Calculations on Al₈Co₂FeIr in P4/mmm, #123 (at 4 GPa) with SCAN yield a density of states within about 0.4 eV of the Fermi level of 0.518 states/eV per atom.